First-principles data

When an O vacancy holding one H (charge 0; as H on metal; the missing O was bonded to 1 In, 1 Ga and 1 Zn; nearest metals Ga at 1.8 Å, In at 2.0 Å, Zn at 2.5 Å, Zn at 2.8 Å and Ga at 3.6 Å) in amorphous InGaZnO4 is calculated with LAK on r²SCAN geometries (remark: not checked against measurements; a learned potential made the glass; it may ionize in a larger cell; this form is never the stable one in HSE06), the standard deviation of the whole ESR pattern from In, Ga and H hyperfine splittings is 617.6 mT, the standard deviation of the whole ESR pattern from In, Ga and H hyperfine splittings (without the nucleus that adds most) is 14.7 mT and the participation ratio of the spin (as a share of a cell of about 170 atoms) is 0.028. When an O vacancy (charge +1; the missing O was bonded to 2 Ga and 1 Zn; nearest metals Ga at 1.7 Å, Ga at 1.7 Å, Zn at 2.0 Å, Zn at 3.1 Å and Zn at 3.5 Å) in a-InGaZnO (In:Ga:Zn = 1:3:6) is calculated with r²SCAN (remark: not checked against measurements; a learned potential made the glass; this form is never the stable one in HSE06), the standard deviation of the whole ESR pattern from In, Ga and H hyperfine splittings is 106.4 mT, the standard deviation of the whole ESR pattern from In, Ga and H hyperfine splittings (without the nucleus that adds most) is 15.9 mT and the participation ratio of the spin (as a share of a cell of about 150 atoms) is 0.033. We ran LAK on r²SCAN geometries on an O vacancy (charge +1; the missing O was bonded to 1 In and 3 Zn; nearest metals Zn at 1.6 Å, Zn at 1.9 Å, In at 2.5 Å, Zn at 3.2 Å and Zn at 3.5 Å) in a-InGaZnO (In:Ga:Zn = 2:1:2) (remark: not checked against measurements; a learned potential made the glass; this form is never the stable one in HSE06) and found that its standard deviation of the whole ESR pattern from In, Ga and H hyperfine splittings is 17.5 mT, its standard deviation of the whole ESR pattern from In, Ga and H hyperfine splittings (without the nucleus that adds most) is 13.2 mT and its participation ratio of the spin (as a share of a cell of about 160 atoms) is 0.063. We ran r²SCAN on an O vacancy (charge +1; the missing O was bonded to 1 In, 1 Ga and 1 Zn; nearest metals Ga at 1.9 Å, In at 2.1 Å, Zn at 2.1 Å, Zn at 3.4 Å and Ga at 3.5 Å) in a-InGaZnO (In:Ga:Zn = 1:2:1) (remark: not checked against measurements; a learned potential made the glass; this form is never the stable one in HSE06) and found that its standard deviation of the whole ESR pattern from In, Ga and H hyperfine splittings is 131.0 mT, its standard deviation of the whole ESR pattern from In, Ga and H hyperfine splittings (without the nucleus that adds most) is 36.5 mT and its participation ratio of the spin (as a share of a cell of about 170 atoms) is 0.056. We ran HSE06 on r²SCAN geometries on an O vacancy (charge +1; the missing O was bonded to 4 In; nearest metals In at 1.9 Å, In at 2.1 Å, In at 2.1 Å, In at 2.5 Å and Zn at 3.2 Å) in a-InGaZnO (In:Ga:Zn = 5:1:3) (remark: not checked against measurements; a learned potential made the glass; the structure isn't a minimum in HSE06; it may ionize in a larger cell; this form is never the stable one in HSE06) and found that its standard deviation of the whole ESR pattern from In, Ga and H hyperfine splittings is 153.0 mT, its standard deviation of the whole ESR pattern from In, Ga and H hyperfine splittings (without the nucleus that adds most) is 112.7 mT and its participation ratio of the spin (as a share of a cell of about 170 atoms) is 0.097. When an O vacancy (charge +1; the missing O was bonded to 1 In and 3 Zn; nearest metals In at 1.9 Å, Zn at 2.2 Å, Zn at 2.5 Å, Zn at 2.5 Å and In at 3.3 Å) in amorphous indium zinc oxide with an atomic In:Zn ratio of 1:3 is calculated with LAK on r²SCAN geometries (remark: not checked against measurements; a learned potential made the glass; it may ionize in a larger cell; this form is never the stable one in HSE06), the standard deviation of the whole ESR pattern from In, Ga and H hyperfine splittings is 330.2 mT, the standard deviation of the whole ESR pattern from In, Ga and H hyperfine splittings (without the nucleus that adds most) is 35.6 mT and the participation ratio of the spin (as a share of a cell of about 150 atoms) is 0.066. We ran r²SCAN on an O vacancy (charge +1; the missing O was bonded to 2 In and 2 Ga; nearest metals Ga at 1.9 Å, In at 2.0 Å, In at 2.6 Å, Ga at 2.7 Å and Zn at 3.0 Å) in a-InGaZnO (In:Ga:Zn = 2:3:1) (remark: not checked against measurements; a learned potential made the glass; this form is never the stable one in HSE06) and found that its standard deviation of the whole ESR pattern from In, Ga and H hyperfine splittings is 144.7 mT, its standard deviation of the whole ESR pattern from In, Ga and H hyperfine splittings (without the nucleus that adds most) is 46.4 mT and its participation ratio of the spin (as a share of a cell of about 170 atoms) is 0.050. When an O vacancy (charge +1; the missing O was bonded to 1 In and 3 Zn; nearest metals Zn at 1.7 Å, Zn at 1.7 Å, Zn at 1.9 Å, In at 2.4 Å and Ga at 3.6 Å) in a-InGaZnO (In:Ga:Zn = 1:1:4) is calculated with LAK on r²SCAN geometries (remark: not checked against measurements; a learned potential made the glass; this form is never the stable one in HSE06), the standard deviation of the whole ESR pattern from In, Ga and H hyperfine splittings is 8.0 mT, the standard deviation of the whole ESR pattern from In, Ga and H hyperfine splittings (without the nucleus that adds most) is 4.6 mT and the participation ratio of the spin (as a share of a cell of about 160 atoms) is 0.074.